Calculated properties

HSE06+D3(BJ) predicts that GeGaSbS (space group P3m1) has a highest zone-centre vibration of the computed cell of 314.7 cm⁻¹.

rVV10 gives H<sub>2</sub>Sb<sub>2</sub>ZrO<sub>6</sub> (space group P-3m1, #164) (remark: doubtful: it relaxed to a cell whose proportions differ from the given one's by over 8%) a lowest optical phonon at the zone centre (negative if imaginary) of -105.2 cm⁻¹.

MACE-MPA-0 (machine-learned potential) gives CaNiGa6 (space group P4/mmm) an elastic constant C44 of 29.39 GPa, a Poisson's ratio (Hill average) of 0.283, a longitudinal speed of sound in a polycrystal of 4.144 km/s, a transverse speed of sound in a polycrystal of 2.281 km/s and an elastic Debye temperature of 286.3 K.

HSE06 gives CaBi<sub>2</sub>S<sub>3</sub>O (space group Cm, #8) a lowest optical phonon at the zone centre (negative if imaginary) of -67.15 cm⁻¹.